We ran CCSD(T)//PBE0-D3(BJ) on the gas-phase reaction Ti(OEt)4 → Ti(OEt)3 + OEt (remark: not checked against measurements) and found that its bond dissociation enthalpy at 298 K is 405.7 kJ/mol.
We ran optB88-vdW//rev-vdW-DF2 on the reaction C2H5* → CH3CH* + H* on Al/Sc-terminated Al3Sc(111) (remark: the same calculation in rev-vdW-DF2 missed its lab check) and found that its barrier height from the adsorbed reactant to the transition state is 0.93 eV.
We ran PBEsol on r²SCAN geometries on an N vacancy (in the electrode's outer plane; nearest its centre are O at 0.3 Å, Ti at 1.9 Å and Ti at 2.0 Å) in a stack of monoclinic HfO2(010) between TiN(001) electrodes with 7.5 more O per nm² (remark: atoms' shifts narrowly missed their lab check; one small model of the interface; includes a wider rearrangement of the stack; atoms move off their sites) and found that its initial-state Ti 2p BE with the defect minus that without it, for one atom 2.6 Å from the defect center is -0.46 eV, its initial-state N 1s BE with the defect minus that without it, for one atom 2.7 Å from the defect center is 0.07 eV, its initial-state Ti 2p BE with the defect minus that without it, for one atom 2.8 Å from the defect center is -0.04 eV, its initial-state O 1s BE with the defect minus that without it, for one atom 2.8 Å from the defect center is 0.61 eV, its initial-state contribution to the defect-induced N 1s binding-energy shift ΔEB of an individual atom 2.9 Å from the defect center (algebraically lower of 2 distinct shifts at that distance) is 0.06 eV and its defect-induced chemical shift of the nitrogen 1s binding energy (initial state, one atom, higher-valued of 2 environments at 2.9 Å from the defect centre) is 0.19 eV.
We ran PBEsol on HSE06 geometries on the v(Zn)-N(O) associate in wurtzite ZnO (charge +1, spin 1, about C1 symmetry, nucleus: O with 4 Zn at 1.93 to 2.00 Å, 3.18 Å from the atom with the most spin) and found that its Fermi contact hyperfine coupling a_iso of ¹⁷O is -4.42 MHz, its A_dip(¹⁷O) (A∥ = A_iso + 2A_dip) is -1.75 MHz, its ¹⁷O quadrupole coupling constant is -0.60 MHz and its net unpaired spin inside the atomic Voronoi polyhedron is 0.021 electrons.
We ran GGA-PBEsol on the band of the bend of OH bonded to Ge (4 modes per cell) at the reacting site before the step O-H* + SiMe3(NMe2) → O-SiMe3* + HNMe2 on OH/H-terminated Ge(100)-(2×1) (one of each per dimer, all OH on the same side of the dimer row) (simulation cell of 1.3 nm²) and found that its intensity-weighted mean harmonic frequency is 919 1/cm.
When Hf(Al) in monoclinic ordered Sc₀.₁₂₅Al₀.₈₇₅N (Cm) (ordered compound, not a random alloy, Wyckoff site 2a, 4 × N at d_avg = 1.91 Å) is calculated with DD-RSH-CAM (remark: a lower state may be missing; a further charge may be stable; this method missed its lab check), the highest thermodynamically stable charge state is 1 e and the lowest stable charge state is -1 e.
When transition state 1 in the aqueous-phase Si–O scission of the SiO₂ model cluster Si(OH)₃-OSiH₃ by HF (1 further explicit water, etchant at 1 mol/L, associative path; at this point: Si-F forms and 2 H transfers) is calculated with ωB97M-V/SMD//B3LYP-D4, the Wiberg index of the scissile Si–O bond to the leaving group is 0.62, the intrinsic atomic orbital partial charge on the central silicon atom is 1.91 e, the net atomic charge of the leaving O from IAO population analysis is -1.04 e and the Wiberg index of the developing Si···F bond is 0.29.
We ran optB88-vdW//rev-vdW-DF2 on cleavage of hydrogen from surface-bound SiH₂Cl, with SiHCl and H both staying adsorbed, on NbSi₂(101̄2) terminated by silicon (remark: not checked against measurements) and found that its ΔE of reaction with adsorbates at infinite separation is -0.38 eV.
We ran PBEsol on rescaled r²SCAN geometries on S diffusing interstitially in cubic W (Im3̄m) (remark: not checked against measurements; the barrier differs much at the rougher settings that chose the path) and found that its migration energy for three-dimensional diffusion excluding zero-point energy is 0.26 eV and its migration energy Em for three-dimensional diffusion including r2SCAN ZPE is 0.24 eV.
We ran r²SCAN on an O atom (bonded to 2 In and 1 Zn; 2.59 Å from the defect) at interstitial H (charge +1; as a hydroxyl; nearest metals Zn at 2.3 Å, Zn at 2.6 Å, In at 2.6 Å, In at 2.6 Å and Ga at 2.8 Å) in amorphous mixed oxide of indium, gallium and zinc in the atomic proportions 5:1:3 (remark: not checked against measurements; a learned potential made the glass; without the cell's charged background, about 0.2 eV higher per unit of positive charge; with the core hole its sign may differ) and found that its initial-state ΔBE(O 1s) vs. the O mean in the defect-free film is -0.51 eV and its O 1s binding energy shift in the initial-state approximation, relative to the same atom without the defect is 0.10 eV.
We ran r²SCAN ΔSCF on r²SCAN+rVV10 geometries on a Cl atom (in ClMoO2; bonded to Mo) of the adsorbed product of the step S-H* + MoO2Cl2 → S-MoO2Cl* + HCl on zinc-blende ZnS(110), with one H2S for each top Zn, a third of them split into SH and H (surface coverage 0.82 nm⁻²) (remark: its lab check passed, but had no case like this; the surface is metastable, as it has a lower form; the product may have lower forms) and found that its Cl 2p3/2 XPS binding energy referred to the vacuum level of the surface before adsorption and calibrated to a single measured peak is 204.17 eV.
We ran LAK on r²SCAN geometries on a Ga atom (bonded to 4 O; 3.75 Å from the defect) at interstitial H (charge -1; as a hydroxyl; nearest metals In at 2.7 Å, In at 2.8 Å, In at 2.8 Å, Ga at 2.9 Å and Zn at 3.3 Å) in amorphous mixed oxide of indium, gallium and zinc in the atomic proportions 3:1:2 (remark: such values missed their lab check; a learned potential made the glass; it may ionize in a larger cell; metals trap two of the electrons, and in HSE06 such forms are almost never as stable as charge +1) and found that its ⁷¹Ga C_Q is 12.4 MHz.
When one N2 molecule in amorphous SiBCN containing 8 atomic percent hydrogen (modeled as Si₂₈B₂₄N₅₄C₈H₁₀) (min.-energy site, 1 cell, d(center–nearest atom) = 3.09 Å in pristine glass, min. contact d(N···H) = 2.66 Å) is calculated with r²SCAN on r²SCAN+rVV10 geometries (remark: not checked against measurements; the glass is a bond-switching model; bonds of the glass change; for the intact gas, which may also react with the glass; counted from a lower form of the glass), the gas insertion energy E_ins (w.r.t. the free gas, negative for binding) is -0.02 eV.
We ran ωB97M-V//ωB97X-D3(BJ) on the gas-phase reaction Al(CH3CH(CH3)O)(CH3)2 + cyclo[OSiH2OSiH2OSiH2OSiH2] → Al(OSiH2OSiH2OSiH2OSiH2CH3)(CH3CH(CH3)O)(CH3) (second reactant: a molecular model of a siloxane ring of four Si; surface modeled: silica) and found that its Eckart tunnelling factor κ at 100 °C for the highest TS is 1, its Eckart tunnelling factor κ at 200 °C for the highest TS is 1, its Eckart tunnelling factor κ at 300 °C for the highest TS is 1 and its Eckart tunnelling factor κ at 400 °C for the highest TS is 1.
We ran scalar-relativistic Hartree-Fock on a pair of neutral Mn and Sn atoms in vacuum (most stable electronic state found, E = 0 for the dissociated atoms) (remark: not checked against measurements) and found that its E_int at R = 0.3 Å is 8003.3 eV, its E_int at R = 0.35 Å is 5397.9 eV, its E_int at R = 0.4 Å is 3778.0 eV, its E_int at R = 0.45 Å is 2734.5 eV, its E_int at R = 0.5 Å is 2010.4 eV and its E_int at R = 0.6 Å is 1079.8 eV.
When a Zn atom (neighbours O at 1.90, 2.05, 2.24 and 2.30 Å; H at 1.66 Å; nearest metal In at 3.07 Å; 1.66 Å from the defect) at interstitial H (charge -1; as H on metal; nearest metals Zn at 1.7 Å, In at 1.9 Å, Zn at 3.0 Å, Ga at 3.3 Å and Ga at 3.5 Å) in low-density a-InGaZnO₄ (ρ = 5.53 g/cm³) is calculated with HSE06 on r²SCAN geometries (remark: such values missed their lab check; a learned potential made the glass; usually not the lowest form at this charge; the sign means little, as η is near 1), the ⁶⁷Zn C_Q is -20.5 MHz and the asymmetry parameter η of the electric field gradient tensor is 0.94.
When cleavage fracture on (101̄0) planes in hexagonal Co (P6₃/mmc) (bulk interplanar distance at the cut d = 1.42 Å) is calculated with GGA-PBEsol, the unrelaxed E_sep (opening δ = 0.15 Å) is 0.180 J/m^2, the unrelaxed E_sep (opening δ = 0.3 Å) is 0.604 J/m^2, the unrelaxed E_sep (opening δ = 0.45 Å) is 1.141 J/m^2, the unrelaxed E_sep (opening δ = 0.52 Å) is 1.406 J/m^2, the unrelaxed E_sep (opening δ = 0.6 Å) is 1.708 J/m^2 and the unrelaxed E_sep (opening δ = 0.8 Å) is 2.424 J/m^2.
We ran r²SCAN-D4/SMD//B3LYP-D4 on the aqueous cleavage of the Si-N bond of Si(OH)3-NHSiH3 (a cluster model of silicon nitride) by HO2⁻ (keeping its O-O bond) (3 further explicit waters, etchant at 1 mol/L, associative path) (remark: this method missed its lab check; ωB97M-V's Si-N barriers are far below those from measured etch rates) and found that its Gibbs energy of activation at 25 °C taken as the largest increase from the reactants or any preceding minimum is 45.4 kJ/mol and its decadic logarithm of the Eyring–Polanyi rate per bond in s⁻¹ at 25 °C with etchant at 1 mol dm⁻³ is 4.8.
When the recoil ejection of GeH2 from the surface of Si₀.₅Ge₀.₅(100)-(2×1):H surface (initially one H per dimer atom) with HCl added at a coverage of 0.8 nm⁻² (kick along the outward normal to the group GeH2 as a whole, which has 1 Ge-Si and 1 Ge-Ge bonds to the surface and whose Ge lies 1.76 Å below the highest atom, 1.22 nm² cell at 0 K) is calculated with RPBE on r²SCAN geometries (remark: not checked against measurements), the unrelaxed binding energy of GeH₂ (cost of removal as a neutral unit, all atoms fixed) is 3.51 eV.
When the reaction Al(N(CH3)2)Br* → Al(N(CH3)2)* + Br* on Al-terminated γ-TiAl(110) is calculated with rev-vdW-DF2 (remark: this method puts whole depositions too far uphill), the ΔE of reaction with adsorbates at infinite separation is 0.77 eV.
When pinacolborane adsorbed on clean molybdenum (110) surface (supercell area of 1.12 nm²) is calculated with r²SCAN+rVV10, the Δμz of the cell on adsorption, with z along the outward normal and positive meaning positive end outward is 0.66 e Å, the work function change upon adsorption is -1.09 eV, the ZPE correction to E_ads is -0.08 eV and the adsorption entropy from harmonic vibrational frequencies at 250 °C and 1 bar is -181 J/(mol K).
When TiH(NH₂)F(a) → TiHF(a) + NH₂(a), TiN(100), N/Ti termination is calculated with harmonic transition-state theory on optB88-vdW//rev-vdW-DF2 (remark: the same calculation in rev-vdW-DF2 missed its lab check on barriers), the log10 k_fwd (s⁻¹) at 200 °C is -3.7, the log10 k_fwd (s⁻¹) at 300 °C is -0.9, the log10 k_fwd (s⁻¹) at 400 °C is 1.1 and the log10 of the reverse rate constant in s⁻¹ at 300 °C, per site at unit coverages is 10.4.
We ran r²SCAN+rVV10 on wurtzite GaN with B on 16.7% of the cation sites ((0001) film at -2% biaxial strain, one quasi-random Ga40B8N48 cell) (remark: not checked against measurements) and found that its electromechanical coupling coefficient k_t² is 0.0 %.
We ran r²SCAN+rVV10//rev-vdW-DF2 on the reaction Rh(CH2CHCH2)(CO)2* → Rh(CH2CCH2)(CO)2* + H* on Si-terminated MnP-type RhSi(011) (axes b < a < c) (remark: this method puts whole depositions too far uphill) and found that its ΔE of reaction with adsorbates at infinite separation is -0.19 eV.
We ran ωB97M-V/C-PCM//B3LYP-D4 on the aqueous cleavage of the Si-O bond of Si(OH)3-OH by HF2⁻ with NH4⁺ (3 further explicit waters, etchant at 1 mol/L, its parts already together, associative path) (remark: this method missed its lab check) and found that its Gibbs energy of activation at 25 °C taken as the largest increase from the reactants or any preceding minimum is 48.8 kJ/mol and its log10 of the pseudo-first-order Eyring rate constant per bond in s⁻¹ at 25 °C and 1 mol/L preassociated etchant is 4.2.
When the IDB* configuration of the (101̄0) inversion domain boundary in hexagonal AlN (P6₃mc) (3% out-of-plane compression, with work against the resulting constant stress counted in the energy) is calculated with LDA on r²SCAN geometries (remark: not checked against measurements), the planar fault energy is 301 mJ/m².
When gaseous AlMe2(SiH3) is calculated with PBE0-D3(BJ), the electric dipole moment is 1.33 D, the HOMO level is -7.12 eV, the calculated energy difference between the LUMO and the HOMO is 5.72 eV, the zero-point vibrational energy is 248.3 kJ/mol, the standard molar entropy at 298 K is 398 J/(mol K) and the harmonic IR peak position of the most intense band is 740 1/cm.
When one Ta atom on defect-free freestanding single-layer 1T-PtS₂ is calculated with r²SCAN+rVV10 (remark: not checked against measurements), the energy barrier for passing through the monolayer from the landing site is 2.95 eV.
When tricarbonyl(trimethylenemethane)ruthenium adsorbed on a full inhibitor layer of butylphosphonic acid (bound by BuPO3H2 + OH* → PC4H10O3* + H2O; 3.4 per nm²), less one molecule per cell, on OH-terminated amorphous SiO₂ (4.1 OH nm⁻²) (supercell area of 1.45 nm²) is calculated with HSE06-D3(BJ)//r²SCAN+rVV10 (remark: not checked against measurements; one patch of a glass that a learned potential made; the slab has a lower form), the ΔE_ads for the molecularly adsorbed state (negative = stable) is -0.71 eV.
We ran r²SCAN on the Σ7 (0001) twist grain boundary in hcp Zr (remark: this method missed its lab check; may include another fault beside the boundary) and found that its γGB is 0.341 J/m^2 and its areal excess volume is 0.04 Å.
When the intermediate in the aqueous cleavage of the Si-Cl bond of Si(SiH3)3-Cl (a cluster model of silicon after a halogen's etch) by HF (3 further explicit waters, etchant at 1 mol/L, associative path; at this point: adduct) is calculated with B3LYP-D4/C-PCM, the Si(central)–Cl(leaving) bond length is 2.634 Å, the interatomic distance between Si and F in the new bond is 1.767 Å and the ∠(new bond, bond to LG) is 180 degrees.
When C on O's site next to Zr on Ga's site in β-Ga2O3 (C2/m) (charge -1, at a 6-fold site of Ga and a 4-fold site of O, C1 symmetry, local vibrational mode: the only one, mainly a stretch of Ga-C) is calculated with r²SCAN (remark: its lab check passed, but had no case like this), the harmonic vibrational frequency is 928 1/cm and the harmonic LVM frequency (defect carbon as ¹³C instead of ¹²C) is 895 1/cm.